First-principles data

## Si solute at the Σ5(310)[001] STGB in bcc Mo, most stable interstitial site, one solute atom per 0.78 nm²
r2SCAN results
remark: this method missed its lab check
impurity segregation energy with respect to the substitutional position in bulk Mo (negative = attractive): -0.09 eV